Simulation summary

We ran RPBE//rev-vdW-DF2 on the SiH3N(CH3)2* → N(CH3)2* + SiH3* reaction on silicon-terminated IrSi(011) (axes b < a < c) (remark: it probably has a faster way to split; only an estimate, as no saddle converged) and found that its energy of the transition state relative to the gas-phase reactant is -0.15 eV. We ran r2SCAN+rVV10 on the reaction NH2* + nPrCOOH → C4H7O2* + NH3 (nPrCOOH = butanoic acid) on a-Si3N4 slab terminated by NH2 (4.3 nm⁻²) and NH (4.3 nm⁻²) (1.16 nm² cell) (remark: its edge-sharing tetrahedra may be unusually reactive; one patch of a glass that a learned potential made; the slab has a lower form) and found that its length of the new Si-O bond in the product is 1.69 Å.